DFT results

MACE-MPA-0 (machine-learned potential) gives CaHgGeSe₃ [P6̄] a second-order elastic constant C44 of 5.02 GPa and a VRH Poisson's ratio of 0.429.

SevenNet-0 (machine-learned potential) predicts that Co₂NiAl₆ [P3̄m1] has a second-order elastic constant C44 of 45.13 GPa.

PET-OMat-S (machine-learned potential) gives VRuSi [P-62m] a second-order elastic constant C44 of 89.49 GPa, a VRH Poisson's ratio of 0.325, a longitudinal wave velocity of the polycrystalline aggregate of 6.563 km/s, a transverse acoustic velocity vT in polycrystalline form of 3.341 km/s and a Debye temperature from elastic constants of 466.1 K.

PET-OMat-S (machine-learned potential) predicts that IrCu [P4/mmm] has a second-order elastic constant C44 of 93.12 GPa, a VRH Poisson's ratio of 0.362, a longitudinal wave velocity of the polycrystalline aggregate of 4.380 km/s, a transverse acoustic velocity vT in polycrystalline form of 2.036 km/s and a Debye temperature from elastic constants of 287.7 K.

DFT-r2SCAN predicts that YHg [Pm3̄m] has a second-order elastic constant C44 of 39.95 GPa, a VRH Poisson's ratio of 0.316, a longitudinal wave velocity of the polycrystalline aggregate of 3.474 km/s, a transverse acoustic velocity vT in polycrystalline form of 1.801 km/s and a Debye temperature from elastic constants of 204.0 K.

PET-MAD-S 1.6+D3(BJ) (machine-learned potential) predicts that 1T-SnSe₂ [P3̄m1] has a second-order elastic constant C44 of 9.77 GPa.

MACE-MPA-0 (machine-learned potential) gives ScGaN₂ [R3̄m] a second-order elastic constant C44 of 80.67 GPa, a VRH Poisson's ratio of 0.292, a longitudinal wave velocity of the polycrystalline aggregate of 7.547 km/s, a transverse acoustic velocity vT in polycrystalline form of 4.087 km/s and a Debye temperature from elastic constants of 619.2 K.

MACE-MPA-0 (machine-learned potential) predicts that Zr₄CoCu [I422] has a second-order elastic constant C44 of 23.32 GPa.